Computed values

InAlP2 [P-4m2], N on P's site by DD-RSH-CAM → nearest-neighbour N–Al distance, charge state -1 1.93 Å, nitrogen displacement from the lattice site in the -1 charge state 0.15 Å